| Compound | Symmetry | Case | Method | Remark | Result |
|---|---|---|---|---|---|
| amorphous mixed oxide of indium, gallium and zinc in the atomic proportions 1:4:1 | - | Ga atom (with a share of the trapped electrons; neighbours O at 1.86, 1.87 and 2.00 Å; nearest metal Ga at 2.47 Å; 1.52 Å from the defect) at an O vacancy (charge 0; the missing O was bonded to 3 Ga; nearest metals Ga at 1.5 Å, Ga at 1.7 Å, Ga at 2.5 Å, Ga at 3.3 Å and Ga at 3.5 Å) | r2SCAN meta-GGA | a learned potential made the glass | change in atomic-sphere s occupancy Δn_s (same atom, with the defect minus without) 0.09 |
| BiSbTe3 | P2/m | I on Te's site, an ordered alloy, on the 2n site with 1 Sb + 2 Bi neighbours at a mean 3.04 Å, with the pure elements as reservoirs | HSE06 hybrid DFT | an unsure finite-size correction; not checked against measurements | defect formation enthalpy with the Fermi energy at midgap -0.05 eV; ground-state defect charge for E_F − E_V = E_g/2 1 e; formation energy (charge +1, Fermi level at VBM) -0.37 eV |
| interstitial H near the interface of HfO2 on In-terminated InAs(001) | - | 1.3 Å into the InAs from interface 1, the upper cation-terminated (001) face of InAs against HfO2, bonded to 1 O at charge +1, bonded to 1 O at charge -1 | HSE06 hybrid DFT | one site in one model; one charge is only metastable; the H stays a proton, with its electrons on the stack's own atoms; its depth differs with its charge; this method missed its lab check; includes rebonding | mass-weighted distortion ΔQ (0/-1) 24.7 amu^½ Å |
| substitutional Mn on the Co sublattice at the Σ5 (310)[001] symmetric tilt boundary in fluorite CoSi2 | - | GB solute coverage = 1.12 atoms nm⁻² | r2SCAN + Landauer transport | this method missed its lab check on pure metals' clean boundaries; a lower structure may exist; what a magnetic solute adds depends strongly on the functional; may not be converged | RA_↑ 4.84 fΩ m²; spin-down specific resistance 4.94 fΩ m² |